{"formula": "molybdenum monocarbide", "sg": "P-6m2", "case": "(10-10) cleavage, WC-type structure, cut between atomic planes 1.68 Å apart, with C outermost on one side and Mo on the other", "xc": "r²SCAN", "rigid separation energy (at a rigid opening of 1.05 Å) [J/m²]": 4.941, "rigid separation energy (at a rigid opening of 1.4 Å) [J/m²]": 6.165, "rigid separation energy (at a rigid opening of 1.9 Å) [J/m²]": 7.134, "rigid separation energy (at a rigid opening of 2.6 Å) [J/m²]": 7.570, "rigid separation energy (at a rigid opening of 3.6 Å) [J/m²]": 7.697, "rigid separation energy (rigidly separated, far apart) [J/m²]": 7.743}
{"formula": "aluminium nitride", "sg": "P63mc", "case": "cleavage fracture on a (10-10) plane decorated with Se_N substitutional defects, wurtzite structure, 1.62 Se per nm² or 1 per 4 primitive cells of the plane, neutral cell, cut between atomic planes 1.79 Å apart, with Al and N outermost on both sides", "xc": "r²SCAN", "rigid separation energy (at a rigid opening of 0.25 Å) [J/m²]": 0.525, "rigid separation energy (at a rigid opening of 0.45 Å) [J/m²]": 1.284, "rigid separation energy (at a rigid opening of 0.65 Å) [J/m²]": 2.059, "rigid separation energy (at a rigid opening of 0.9 Å) [J/m²]": 2.895, "rigid separation energy (at a rigid opening of 1.4 Å) [J/m²]": 3.989, "rigid separation energy (at a rigid opening of 2.2 Å) [J/m²]": 4.663}
{"formula": "cobalt disilicide", "sg": "Fm-3m", "case": "cleavage fracture on a (111) plane decorated with Pd_Co substitutional defects, fluorite-type structure, 2.05 Pd per nm² or 1 per 4 primitive cells of the plane, neutral cell, cut between atomic planes 1.53 Å apart, with Si outermost on both sides", "xc": "r²SCAN", "rigid separation energy (at a rigid opening of 0.25 Å) [J/m²]": 0.394, "rigid separation energy (at a rigid opening of 0.45 Å) [J/m²]": 0.951, "rigid separation energy (at a rigid opening of 0.65 Å) [J/m²]": 1.506, "rigid separation energy (at a rigid opening of 0.9 Å) [J/m²]": 2.098, "rigid separation energy (at a rigid opening of 1.4 Å) [J/m²]": 2.815, "rigid separation energy (at a rigid opening of 2.2 Å) [J/m²]": 3.115}
{"formula": "Rh", "sg": "Fm-3m", "case": "cleavage through a sheet of Re on Rh sites in the (111) plane, 4.0 Re per nm² or 1 per 4 primitive cells of the plane, neutral cell, cut between atomic planes 2.19 Å apart", "xc": "r²SCAN", "remark": "r2SCAN probably overstates the clean faces' magnetism", "rigid separation energy (at a rigid opening of 0.25 Å) [J/m²]": 0.481, "rigid separation energy (at a rigid opening of 0.45 Å) [J/m²]": 1.194, "rigid separation energy (at a rigid opening of 0.65 Å) [J/m²]": 1.935, "rigid separation energy (at a rigid opening of 0.9 Å) [J/m²]": 2.754, "rigid separation energy (at a rigid opening of 1.4 Å) [J/m²]": 3.894, "rigid separation energy (at a rigid opening of 2.2 Å) [J/m²]": 4.688}
{"formula": "elemental ruthenium", "sg": "P63/mmc", "case": "cleavage fracture on a (0001) plane decorated with Co_Ru substitutional defects, 7.9 Co per nm² or 1 per 2 primitive cells of the plane, neutral cell, cut between atomic planes 2.13 Å apart", "xc": "r²SCAN", "rigid separation energy (at a rigid opening of 0.25 Å) [J/m²]": 0.432, "rigid separation energy (at a rigid opening of 0.45 Å) [J/m²]": 1.088, "rigid separation energy (at a rigid opening of 0.57 Å) [J/m²]": 1.520, "rigid separation energy (at a rigid opening of 0.65 Å) [J/m²]": 1.809, "rigid separation energy (at a rigid opening of 0.9 Å) [J/m²]": 2.659, "rigid separation energy (at a rigid opening of 1.4 Å) [J/m²]": 3.927}
{"formula": "TiN", "sg": "Fm-3m", "case": "cleavage through a sheet of Zr on Ti sites in the (100) plane, 2.79 Zr per nm² or 1 per 4 primitive cells of the plane, neutral cell, cut between atomic planes 2.12 Å apart, with Ti and N outermost on both sides", "xc": "r²SCAN", "rigid separation energy (at a rigid opening of 2.2 Å) [J/m²]": 3.096, "rigid separation energy (rigidly separated, far apart) [J/m²]": 3.406}
{"formula": "zirconium trialuminide", "sg": "I4/mmm", "case": "(110) cleavage, D023 structure, a cut that shares one atomic plane's atoms between the two sides, with Al outermost on both sides", "xc": "r²SCAN", "remark": "r2SCAN probably overstates the clean faces' magnetism; this cut was chosen for its relaxed work, and a flat one may break fewer bonds", "rigid separation energy (at a rigid opening of 1.05 Å) [J/m²]": 2.042, "rigid separation energy (at a rigid opening of 1.4 Å) [J/m²]": 2.649, "rigid separation energy (at a rigid opening of 1.9 Å) [J/m²]": 3.165, "rigid separation energy (at a rigid opening of 2.6 Å) [J/m²]": 3.487, "rigid separation energy (at a rigid opening of 3.6 Å) [J/m²]": 3.715, "rigid separation energy (rigidly separated, far apart) [J/m²]": 3.815}
{"formula": "Fe", "sg": "Im-3m", "case": "cleavage through a sheet of Sb on Fe sites in the (100) plane, 3.22 Sb per nm² or 1 per 4 primitive cells of the plane, neutral cell, cut between atomic planes 1.39 Å apart", "xc": "GGA-PBEsol", "rigid separation energy (at a rigid opening of 0.25 Å) [J/m²]": 0.343, "rigid separation energy (at a rigid opening of 0.45 Å) [J/m²]": 0.919, "rigid separation energy (at a rigid opening of 0.59 Å) [J/m²]": 1.380, "rigid separation energy (at a rigid opening of 0.65 Å) [J/m²]": 1.580, "rigid separation energy (at a rigid opening of 0.9 Å) [J/m²]": 2.367, "rigid separation energy (at a rigid opening of 1.4 Å) [J/m²]": 3.478}